With B3LYP-D4/C-PCM with 12 explicit outer waters, we obtain for [TaO(C₂H₃O₂)(OH)₄]2- (solvent: water) (octahedral, singlet, ligand bound by 1 carboxyl O; ligand, in any protonation state: acetate) a ⟨r(Ta–O_carboxyl)⟩ of 2.282 angstrom, a d_avg(Ta=O) of 1.825 angstrom, an average tantalum–hydroxide bond distance of 2.020 angstrom, a number of hydrogen bonds donated to outer-sphere water molecules of 1 and a hydrogen-bond number NHB (donor: outer waters, acceptor: solute) of 9.